Calculations on the (100) surface plane of Ti4ON4 (space group I4/m) with r²SCAN yield a work function of 3.85 eV.
Calculations on the (331) surface plane of Li3Pd (space group Fm-3m) with r²SCAN yield a work function of 3.04 eV.
Calculations on the (110) surface plane of FeZn7 (space group Fm-3m) with r²SCAN yield a work function of 4.29 eV.
Calculations on the (112) surface plane of RhIr3O8 (space group Cmmm) with r²SCAN yield a work function of 5.42 eV.